Al2BN3 [No. 36]; DFT-PBEsol; average distance from B to its 4 nearest neighbors 1.604 Å